At the r2SCAN+rVV10 level, the tetragonal (P42/nmc) phase of ZrO$_{2}$ doped with Ba on 3.12% of cation sites, with 1.56% of the O sites vacant for charge compensation (epitaxial constraint: polar phase (001), biaxial strain +1%, orientation of lowest energy for this phase, 1 SQS, Zr$_{31}$BaO$_{63}$) (remark: the tetragonal cell is distorted, and is tetragonal only on average) shows an effective coordination number around Ba of 7.3, an average length of bonds to Ba of 2.606 Å, an effective coordination number around Zr of 6.2, an average length of bonds to Zr of 2.137 Å, an effective coordination number around O of 3.1 and an average length of bonds to O of 2.141 Å.